DFT results

At the r²SCAN level, the (100) surface of La3IrPt [C2/m] shows a surface energy of 0.79 J m⁻². At the r²SCAN level, CCd2NNi6(112) [P4/mmm, tetragonal] (spin polarization neglected) shows a surface energy of 1.78 J m⁻². At the r²SCAN level, the (110) surface of RuCuBe2 [P4/mmm] shows a surface energy of 2.80 J m⁻². According to r²SCAN, the (20-3) surface of Ni2V4O9 [Cc] has a surface energy of 1.22 J m⁻². According to r²SCAN, a (001)-oriented surface of hafnium selenide (Hf2Se3) [Cc, monoclinic] has a surface energy of 0.70 J m⁻². According to r2SCAN+rVV10, Br48Sb15Tm(010) [Cm, monoclinic] has a surface energy of 0.22 J m⁻². According to r2SCAN+rVV10, AgAsS(011) [Pnma, orthorhombic] has a surface energy of 0.51 J m⁻². At the r²SCAN level, intermetallic Ta2Ni3(112) [I4/mmm, tetragonal] shows a surface energy of 2.51 J m⁻².